First-principles data

Q: What does DFT (PBEsol) give for indium vanadium oxide (In3VO7) (#160)?
A: The hole effective mass (harmonic mean over directions) is 2.436 m₀.

Task: estimate the rSCAN result for LiRbGeF6 (#149) (remark: doubtful).
Answer: hole effective mass (harmonic mean over directions) 8.926 m₀

Q: What does DFT-LDA give for TeAsBr (P3m1) (on the lattice of TeAsI)?
A: The hole effective mass (harmonic mean over directions) is 0.982 m₀.

Q: What does r²SCAN+D3(BJ) give for CBr3F3Ge (#12)?
A: The hole effective mass (harmonic mean over directions) is 1.982 m₀.

Task: estimate the DFT (PBEsol) result for copper indium aluminum oxide (Cu2InAlO4) (#10) (at 4.5 GPa).
Answer: hole effective mass (harmonic mean over directions) 1.085 m₀

Task: estimate the r2SCAN meta-GGA result for KMg4Bi3 (P4/mmm).
Answer: hole effective mass (harmonic mean over directions) 0.376 m₀

Q: What does HSE06 hybrid DFT give for KAg2PCl6 (R3) (+2% biaxial strain in the (0001) plane) (remark: doubtful)?
A: The hole effective mass (harmonic mean over directions) is 2.085 m₀.

Q: What does AM05 give for NaMgYI6 (P312) (remark: doubtful)?
A: The hole effective mass (harmonic mean over directions) is 0.956 m₀.